Computed values

a vacuum-separated Hf0.5Zr0.5O2 (001) slab containing 6 cation planes and constructed from the non-centrosymmetric orthorhombic structure (space group Pca2_1) (polar axis c, Hf and Zr in alternate planes, 1×2 cell, with 2 × (OH⁻ added on the positive face and H⁺ added on the negative face), doped with 1 La for Hf and 1 F for O per 53 Å² cell, dopants in the outermost cation layer at the polarization's negative face) was studied in PBEsol on r2SCAN+rVV10 geometries (remark: not checked against measurements), where its energy of solution of La from hexagonal La2O3 and HF, releasing monoclinic HfO2 and H2O equals -2.584 eV per La. Within one-shot HSE06 on r2SCAN+rVV10 orbitals and geometries, a vacuum-separated HfO2 (111) slab containing 6 cation planes and constructed from the non-centrosymmetric orthorhombic structure (space group Pca2_1) (P along [001], 1×2 supercell, 2 each of OH⁻ on the (+) polar surface and H⁺ on the (−) polar surface, Hf-site doping with 2 La plus 1 O vacancy per 90 Å² supercell, La in cation layer 1 counted from the (+) surface) (remark: not checked against measurements) is found to have a dopant solution energy (source: hexagonal La2O3, sink: monoclinic HfO2) of -1.681 eV per La.